1. lithium uranate (Cmmm): r2SCAN+D3(BJ) lowest zone-centre optic mode frequency (negative when imaginary) -100.2 cm^-1, mean electronic dielectric constant ε∞ 3.699, isotropically averaged refractive index n(λ → ∞) 1.923
2. NiPd2Ta (I4/mmm): HSE06 lowest zone-centre optic mode frequency (negative when imaginary) 124.5 cm^-1
3. CdCu2MgO4 (Cmmm): PET-OMat-S (machine-learned potential) lowest zone-centre optic mode frequency (negative when imaginary) -291.6 cm^-1
4. As4LiPt3Sr2 (P-4m2): PBEsol lowest zone-centre optic mode frequency (negative when imaginary) 50.24 cm^-1
5. strontium hexafluorogermanate (Fm-3m): SevenNet-0 (machine-learned potential) lowest zone-centre optic mode frequency (negative when imaginary) -40.27 cm^-1
6. BaO6Ta4 (P4/mmm): SevenNet-0 (machine-learned potential) lowest zone-centre optic mode frequency (negative when imaginary) 66.64 cm^-1
7. Cr3Ni (Pm-3n): PET-OMat-S (machine-learned potential) lowest zone-centre optic mode frequency (negative when imaginary) 144.1 cm^-1
8. FePt2Ti (I4/mmm): PET-OMat-S (machine-learned potential) lowest zone-centre optic mode frequency (negative when imaginary) 94.19 cm^-1
9. Co2NiPt3 (P3m1): MACE-MPA-0 (machine-learned potential) lowest zone-centre optic mode frequency (negative when imaginary) 33.00 cm^-1
10. CoTa5 (P4/mmm): PBEsol lowest zone-centre optic mode frequency (negative when imaginary) 60.81 cm^-1
11. wurtzite InN (P63mc), +1.5% biaxial strain in the (0001) plane: LDA lowest zone-centre optic mode frequency (negative when imaginary) 87.87 cm^-1
12. O2S2Sr2Zr (I4/mmm): SevenNet-0 (machine-learned potential) lowest zone-centre optic mode frequency (negative when imaginary) 76.81 cm^-1
13. BiPTi2 (P63/mmc): vdW-DF2 lowest zone-centre optic mode frequency (negative when imaginary) 59.83 cm^-1
14. SSb3Sc5 (P63/mcm): PET-OMAD-S (machine-learned potential) lowest zone-centre optic mode frequency (negative when imaginary) 81.54 cm^-1
15. BiLaSbY (R3m): PBEsol lowest zone-centre optic mode frequency (negative when imaginary) 94.99 cm^-1
16. As2B7N3Sb2 (R3m): PET-MAD-S 1.6 (machine-learned potential) lowest zone-centre optic mode frequency (negative when imaginary) -41.64 cm^-1
17. BeGa2N4Si (I-42m): PBEsol lowest zone-centre optic mode frequency (negative when imaginary) 218.4 cm^-1, mean electronic dielectric constant ε∞ 5.152, isotropically averaged refractive index n(λ → ∞) 2.270, ne − no 0.022
18. LiMoZr2 (P4/mmm): PET-OMat-S (machine-learned potential) lowest zone-centre optic mode frequency (negative when imaginary) 79.86 cm^-1
19. Ag2Al4CoPt (P4mm): PBEsol lowest zone-centre optic mode frequency (negative when imaginary) 48.39 cm^-1
20. Ca5Ga4Sn (P4/mmm): MACE-MPA-0 (machine-learned potential) lowest zone-centre optic mode frequency (negative when imaginary) 50.18 cm^-1
21. Cu2GeHgSTe3 (Cm): MACE-MPA-0 (machine-learned potential) lowest zone-centre optic mode frequency (negative when imaginary) 30.35 cm^-1
22. ZrSiS (P4/nmm), -1% biaxial strain in the (110) plane: PBEsol lowest zone-centre optic mode frequency (negative when imaginary) 132.2 cm^-1
23. wurtzite magnesium telluride: PBEsol lowest zone-centre optic mode frequency (negative when imaginary) 36.29 cm^-1
24. C7H9NO6S (P-1): SevenNet-l3i5+D3(BJ) (machine-learned potential) lowest zone-centre optic mode frequency (negative when imaginary) 54.70 cm^-1
25. Co2Ni3W2 (Cmmm): EAM (force field) lowest zone-centre optic mode frequency (negative when imaginary) -110.4 cm^-1
26. AuLa2LiO2Te2 (P-4m2): PBEsol lowest zone-centre optic mode frequency (negative when imaginary) 39.51 cm^-1
27. As3RbZn4 (P4/mmm), +1% biaxial strain in the (001) plane: r2SCAN (remark: doubtful: differences from other cells or methods may come from unequal k-meshes, smearings or other settings) lowest zone-centre optic mode frequency (negative when imaginary) -83.60 cm^-1
28. Ba4Bi2CdN2Sr (Cmmm): PBEsol lowest zone-centre optic mode frequency (negative when imaginary) 36.47 cm^-1
29. C24H10F24N10Rh2 (P-1): SevenNet-l3i5+D3(BJ) (machine-learned potential) lowest zone-centre optic mode frequency (negative when imaginary) 19.65 cm^-1
30. La4BiTe3 (Cmmm): PET-MAD-S 1.6 (machine-learned potential) lowest zone-centre optic mode frequency (negative when imaginary) -43.23 cm^-1
31. Cd2HfZrN4 (P2/m): r2SCAN lowest zone-centre optic mode frequency (negative when imaginary) 68.03 cm^-1, mean electronic dielectric constant ε∞ 8.717, isotropically averaged refractive index n(λ → ∞) 2.952
32. BrClFH3Sn (Pnma): rVV10 lowest zone-centre optic mode frequency (negative when imaginary) 14.98 cm^-1